HSE12s run on Fe6CSi2 [P-62m], In substitutional on Si, 1 out of 6 (remark: doubtful: the cells may differ in a second way, such as a distortion that only some of them made, so their differences needn't come from the stated change) finished: density of states within about 0.4 eV of the Fermi level = 0.293 states/eV per atom, spin polarisation near the Fermi level = -16.34 %
LDA run on SrAu2Ga2 [Cmme], Al substitutional on Ga (5-fold site), 1 out of 12 finished: density of states within about 0.4 eV of the Fermi level = 0.422 states/eV per atom
r²SCAN run on La3Pd4Ge4 [C2/m], As substituting for Ge (5-fold site), 1 in 12 finished: density of states within about 0.4 eV of the Fermi level = 0.608 states/eV per atom
HSE run on Mg3TiTa3N8 [R-3m], neutral Mg interstitial, 30-atom cell finished: density of states within about 0.4 eV of the Fermi level = 0.191 states/eV per atom
r²SCAN+SOC run on Hf2Zr2TaSe10 [P-3m1], neutral Hf interstitial, 45-atom cell finished: density of states within about 0.4 eV of the Fermi level = 0.334 states/eV per atom
HSE run on Zn3Al2Sn3N8 [Pm] finished: density of states within about 0.4 eV of the Fermi level = 0.065 states/eV per atom
GGA-PBEsol run on Ag2CuSnSe4 [I-4], Au substituting for Cu, 1 in 4 finished: density of states within about 0.4 eV of the Fermi level = 0.494 states/eV per atom
HISS run on Pt7PdGe2Si6 [Pm], neutral Pt vacancy defect (site 3 of 7), 32 atoms/cell finished: density of states within about 0.4 eV of the Fermi level = 0.183 states/eV per atom
v2-sregTM run on TaNbSn [I4mm], neutral Nb-on-Ta antisite, 27-atom cell finished: density of states within about 0.4 eV of the Fermi level = 0.519 states/eV per atom
rev-vdW-DF2 run on MgTa3B8 [P6/mmm], Ag substitutional on Mg, 1 out of 4 finished: density of states within about 0.4 eV of the Fermi level = 0.256 states/eV per atom
r²SCAN run on MgPd3Au3 [P63/m], Ag substituting for Pd, 1 in 12 finished: density of states within about 0.4 eV of the Fermi level = 0.304 states/eV per atom
r²SCAN run on Zr5ZnSb3 [P63/mcm], Cd substituting for Zn, 1 in 4 finished: density of states within about 0.4 eV of the Fermi level = 0.485 states/eV per atom
r²SCAN run on Pt2In3 [P-3m1], Al substitutional on Pt, 1 out of 12 finished: density of states within about 0.4 eV of the Fermi level = 0.233 states/eV per atom
r²SCAN run on CaCu2O3 [Pmmn], Ag substituting for Cu, 1 in 16 (remark: doubtful: the cells may differ in a second way, such as a distortion that only some of them made, so their differences needn't come from the stated change) finished: density of states within about 0.4 eV of the Fermi level = 0.236 states/eV per atom
HSEsol run on Pd9Al2Bi [P4/mmm] finished: density of states within about 0.4 eV of the Fermi level = 0.401 states/eV per atom
r²SCAN run on LaRuAsO [P4/nmm] finished: density of states within about 0.4 eV of the Fermi level = 0.291 states/eV per atom
HISS+SOC run on Ti3WSi8 [C222], neutral Si vacancy defect (next to 9 Si, 4 Ti and 1 W), 24 atoms/cell finished: density of states within about 0.4 eV of the Fermi level = 0.269 states/eV per atom
r²SCAN run on HfNb3Mo2N6 [P3m1], O substituting for N (site 5 of 6), 16.7% O finished: density of states within about 0.4 eV of the Fermi level = 0.407 states/eV per atom
GGA-PBEsol run on TaNb2W4Mo [Pmmm] finished: density of states within about 0.4 eV of the Fermi level = 0.520 states/eV per atom
GGA-PBEsol run on L21 FeCo2Ge, Zn substitutional on Ge, 1 out of 8 finished: density of states within about 0.4 eV of the Fermi level = 0.962 states/eV per atom, spin polarisation near the Fermi level = -60.06 %, net spin moment of the cell = 43.44 μB, largest spin moment on one atom = 2.825 μB
r²SCAN+rVV10 run on AgCuIn4 [Cccm], Ni substitutional on Cu, 1 out of 6 (remark: doubtful) finished: density of states within about 0.4 eV of the Fermi level = 0.341 states/eV per atom
MS-B86bl run on Ba4Ag3Ga [Pmm2] finished: density of states within about 0.4 eV of the Fermi level = 0.795 states/eV per atom
vdW-DF2 run on Ta8Nb5 [P-1], neutral Nb antisite on the Ta site (site 4 of 4), 26 atoms/cell finished: density of states within about 0.4 eV of the Fermi level = 1.335 states/eV per atom
r²SCAN+D3(BJ) run on V3Mo2Rh [P4/mmm] finished: density of states within about 0.4 eV of the Fermi level = 0.829 states/eV per atom
r²SCAN run on TbAl2 [Fd-3m] finished: density of states within about 0.4 eV of the Fermi level = 1.612 states/eV per atom, spin polarisation near the Fermi level = -75.03 %, largest spin moment on one atom = 6.008 μB
optPBE-vdW run on TiPt6Sn [P4/mmm], neutral Pt-on-Sn antisite, 32-atom cell finished: density of states within about 0.4 eV of the Fermi level = 0.595 states/eV per atom
SCAN+rVV10 run on Hf3Zr3RhSb2 [P31m] finished: density of states within about 0.4 eV of the Fermi level = 0.717 states/eV per atom
LDA run on L12 TaRh3 [Pm-3m], Sb substituting for Ta, 1 in 8 finished: density of states within about 0.4 eV of the Fermi level = 0.650 states/eV per atom
r²SCAN run on Ta3RuSe8 [Cm], As substitutional on Se (site 2 of 4), 1 out of 16 finished: density of states within about 0.4 eV of the Fermi level = 0.409 states/eV per atom
rVV10 run on NbSn2S5Se [P1], In substitutional on Sn (next to 6 S), 1 out of 8 finished: density of states within about 0.4 eV of the Fermi level = 0.232 states/eV per atom
r²SCAN run on VRh [P4/mmm] finished: density of states within about 0.4 eV of the Fermi level = 1.041 states/eV per atom
vdW-DF-cx run on rock-salt HfC [Fm-3m], neutral N interstitial, 54-atom cell finished: density of states within about 0.4 eV of the Fermi level = 0.177 states/eV per atom